Calculated properties

* otherwise unpassivated GaSb(110) surface, reaction Ga(C2H5)2* → GaC2H5* + H* + C2H4(g) (β-hydride elimination; the group's β H atom goes to a surface Ga atom that is three or more bonds from its site) at two bonded surface atoms (Ga-H and Sb-Ga(C2H5)2), 1.58 nm² surface cell: r²SCAN+rVV10 Bader charge of the reacting H atom at the transition state -0.33 e
* N₃Nb₄ (space group I4/mmm), calcium diffusion by exchange with a vacancy, at a Nb lattice site with a paired Nb vacancy, rich limits bounded by the pure elements or by spontaneously forming vacancies, no competing compounds included: optB86b-vdW on r²SCAN geometries (remark: the same calculation in r2SCAN missed its lab check; diffusion in real samples may be far faster) activation energy of diffusion with equilibrium vacancies (Nb-rich) 5.39 eV, activation energy of diffusion with equilibrium vacancies (N-rich) 3.38 eV
* individual Co atom on an uncovered IrO₂(110) substrate, before reaction with the surface: r²SCAN+rVV10 (remark: this method missed its lab check; may include a change of the surface itself; the thin slab distorts) binding energy against the free atom (positive if bound) 4.03 eV
* amorphous In-Ga oxide (In:Ga = 1:2), O atom (of those within 4 Å) whose 1s level changes most at an O vacancy (charge +2): r²SCAN with half a core hole (remark: such values missed their lab check; a learned potential made the glass; some sites include a lasting rearrangement of the glass) centroid of the O K-edge absorption (over 528 to 548 eV, with 1 eV broadening, calibrated to ZnO's measured peak, mean over the 8 sites where it's bonded to 3 Ga) 539.32 eV, centroid of the O K-edge absorption (over 528 to 548 eV, with 1 eV broadening, calibrated to ZnO's measured peak, mean over the 5 sites where it's bonded to 2 In and 1 Ga) 538.66 eV, centroid of the O K-edge absorption (over 528 to 548 eV, with 1 eV broadening, calibrated to ZnO's measured peak, mean over the 6 sites where it's bonded to 2 In and 2 Ga) 538.95 eV, centroid of the O K-edge absorption (over 528 to 548 eV, with 1 eV broadening, calibrated to ZnO's measured peak, mean over the 16 sites where it's bonded to 1 In and 2 Ga) 538.92 eV, shift of the onset of the O K-edge absorption (relative to the same atom without the defect, mean over 37 sites) -0.03 eV, shift of the onset of the O K-edge absorption (relative to the same atom without the defect, lowest of 37 sites) -1.49 eV
* the transition state for diffusion of H into the Sc-terminated ScSi(010) surface, axes c < a < b, the most weakly bound atom of an adsorbed layer of 10.3 H atoms/nm² (6 per cell), with the others left on the surface, between its most stable site on the surface and that up to 2.15 Å deep: rev-vdW-DF2 vibrational frequency of H in the fixed host (lower of two modes across the path) 1155 cm⁻¹, vibrational frequency of H in the fixed host (higher of two modes across the path) 1521 cm⁻¹
* monoclinic Ga₂O₃, lead on the gallium site, Ga(oct) site, q = +1, N_def = 1×10²⁶ m⁻³, no scattering by free electrons or holes, cell edges a > c > b: PBEsol (partly with r²SCAN force constants) + T-matrix and Boltzmann transport (remark: the same calculation in r2SCAN missed its lab check on dopants that give free carriers; the defect's scattering is probably a little low) lattice thermal conductivity at 300 K (along a) 9.79 W/(m K), lattice thermal conductivity at 300 K (along b) 16.4 W/(m K), lattice thermal conductivity at 300 K (perpendicular to a and b) 12.5 W/(m K)
* Ge(100)-2×1 with each dimer capped by one OH and one H and all OH aligned along one side of the row, etch step (*Ge)2(*GeH)Ge(OH) + HF(g) → (*Ge)2(*GeH)GeF + H2O(g) (HF replacing OH), Ge site (starting bonds O 1.80, Ge 2.44, Ge 2.45, Ge 2.52 Å) whose 1.80 Å bond is broken, cell area 1.28 nm²: HSE06-D3(BJ)//r²SCAN+rVV10 (remark: its k-points omit Γ, so the gap may be too wide) lowest unoccupied level of the slab (after the step, with any gaseous product gone, relative to vacuum) -3.82 eV
* atomic N on the Al/Rh-terminated RhAl(110) surface, 1.3 N atoms/nm², most stable site: BEEF-vdW on rescaled rev-vdW-DF2 geometries (remark: the same calculation in rev-vdW-DF2 missed its lab check on pure metals) adsorption energy (N taken from gaseous NH3 minus 3/2 H2, negative if exothermic) 1.17 eV
* Si₂Ti (space group Fddd), random substitution of silicon by argon, defect-to-lattice-site ratio 2.9:100, corresponding to 4% of the silicon positions: PBEsol density of states at the Fermi level 0.35 states/(eV atom)
* NV₂ (space group P3̄1m), Ag in solid solution, rich limits from the elemental reference phases or the onset of spontaneous vacancy formation, neglecting secondary compound phases: PBEsol on r²SCAN geometries (remark: not checked against measurements) equilibrium activation energy of diffusion as an interstitial, from its most stable site (V-rich) 4.20 eV, equilibrium activation energy of diffusion as an interstitial, from its most stable site (N-rich) 5.88 eV
* RhSi (space group Pnma), one Cl atom captured by the Si monovacancy: r²SCAN+rVV10 on rescaled r²SCAN geometries (remark: not checked against measurements) log10 of the vacancies per host atom needed to trap half of the Cl (100 °C) -71.3, log10 of the vacancies per host atom needed to trap half of the Cl (400 °C) -39.6, log10 of the vacancies per host atom needed to trap half of the Cl (800 °C) -24.9
* gaseous MoCpCl2, name: dichloro(cyclopentadienyl)molybdenum: G0W0@ωB97X-D3(BJ)//ωB97X-D3(BJ) (remark: not checked against measurements) binding energy of occupied level 7 (counted from the highest, with levels of like energy grouped) 10.7 eV, binding energy of occupied level 8 (counted from the highest, with levels of like energy grouped) 10.9 eV, binding energy of occupied level 9 (counted from the highest, with levels of like energy grouped) 11.1 eV, binding energy of occupied level 10 (counted from the highest, with levels of like energy grouped) 11.2 eV, binding energy of occupied level 11 (counted from the highest, with levels of like energy grouped) 11.4 eV, binding energy of occupied level 12 (counted from the highest, with levels of like energy grouped) 11.8 eV